First-principles data

[r²SCAN+rVV10] amorphous SiO2 with 4.1 OH per nm², SiH3Cl adsorbed, 1.45 nm² cell (remark: one patch of a glass that a learned potential made; the slab has a lower form): adsorption-induced dipole moment per cell, positive if its positive end points away from the surface = 0.01 e Å, vibrational zero-point term in the adsorption energy = 0.03 eV, entropy of adsorption in the harmonic approximation at 250 °C and 1 bar = -133 J/(mol K)